Calculated properties

gas-phase reaction H2O + SiCl(OSiH3)3 → HCl + Si(OH)(OSiH3)3, second reactant: a molecular model of a chloride; surface modeled: silica by ωB97M-V//ωB97X-D3(BJ) (remark: not checked against measurements) → Gibbs energy of reaction at 100 °C and 1 bar -14.6 kJ/mol, Gibbs energy of reaction at 200 °C and 1 bar -15.2 kJ/mol, Gibbs energy of reaction at 300 °C and 1 bar -16.0 kJ/mol, Gibbs energy of reaction at 400 °C and 1 bar -16.9 kJ/mol